First-principles data

1. transition state of the first step in aqueous-phase Ge-Si cleavage of the SiGe model compound GeH(GeH3)2-SiH3 by H2O, 3 further explicit waters, in pure water, direct path with no adduct; at this point: Ge-O forms and Ge-Si breaks: B3LYP-D4/C-PCM Ge-Si distance (bond to the leaving group) 3.478 Å, magnitude of the imaginary frequency 104 cm-1, Ge-O distance (forming bond) 2.005 Å, angle between the forming bond and the bond to the leaving group 152 degrees